1. KLiS (P4/nmm), (100) surface, 12.8 Å film: TM calculated smallest direct gap 2.555 eV
2. In2AlP3 (Cm), (010) surface, 18.3 Å film: r2SCAN meta-GGA calculated smallest direct gap 1.759 eV
3. Hg3SSe2 (Cc), (0 1 0) surface plane, 6.4 Å thick film: HSEsol calculated smallest direct gap 1.374 eV
4. PdLiRbF6 (P312): HSE06 hybrid DFT calculated smallest direct gap 4.773 eV
5. HgK2GeSe4 (I-42m), (1 0 0) surface plane, 4.0 Å thick film: GW (G0W0@PBEsol) calculated smallest direct gap 4.391 eV
6. ordered PtS1.5Se0.5 (C2/m): HSEsol calculated smallest direct gap 1.848 eV
7. Bi2S3 (R-3c), (0001) surface, 9.3 Å film: HSE12 calculated smallest direct gap 2.071 eV; vs experiment: Bi2S3 (Pnma): smallest direct gap = 1.7 eV (electrodeposited film)
8. ZrCu2Tl2S4 (C2/m): r2SCAN+SOC calculated smallest direct gap 0.556 eV